diphosphorus trisulfide (P₂S₃) (P2₁/c, #14), scheme: MBD, parts: layers / HSE06+MBD (on r2SCAN+rVV10's structures) / exfoliation energy from HSE06 with many-body dispersion 9.90 meV/Å²
beta-As2Te3 (R-3m), scheme: MBD, parts: layers / HSE06+MBD / exfoliation energy from HSE06 with many-body dispersion 14.2 meV/Å²